Compound	System	Functional	Remark	Result
adsorbate-free Si(001)-(2×1) strained biaxially by −3.0% in the surface plane	reaction SiH2Cl2(g) → SiH2Cl* + Cl* (dissociative adsorption; the two halves go to the two atoms of one dimer) at whichever two nearby dimer atoms give the lowest path (bare Si and bare Si), 2.22 nm² cell	RPBE//r2SCAN+rVV10	not checked against measurements	E_ads of the unreacted molecule (negative = bound) 0.11 eV; overall reaction energy, from the separated reactants to the product -1.43 eV
OH-terminated amorphous SiO2 (4.1 OH nm⁻²)	etch step (*O)3SiF + PF5(g) → (*O)2SiF2 + *OPF4 (PF5 breaking the Si-O back bond), at the Si that starts bonded to F at 1.56, O at 1.61, O at 1.62 and O at 1.63 Å, whose 1.61 Å bond breaks, 1.45 nm² cell	rev-vdW-DF2//r2SCAN+rVV10	not checked against measurements; one patch of a glass that a learned potential made; one site of one small amorphous model; the surface is metastable, as it has a lower form	adsorption energy ΔE_ads of the unreacted species (more negative = more strongly bound) -0.61 eV; energy of the product state with respect to the non-interacting reactants -0.08 eV; reaction energy at the most favourable site found (product relative to separated reactants) -1.67 eV